Simulation summary

monoclinic SrCaO₄(010) surface (C2/m, no. 12), 7.1 Å thick / r2SCAN meta-GGA / E_surf 0.7 J m⁻²
tetragonal Rb₂HgGeSe₄(100) surface (I4̄, no. 82), 7.7 Å thick / mBEEF (remark: doubtful: it includes the strain energy of another functional's geometry) / E_surf 0.2 J m⁻²